r²SCAN+rVV10 predicts that Zn2Ga9AlSiAs2Te11Se2 in P1, no. 1 has a shear modulus G of 20 GPa and an E of 50 GPa.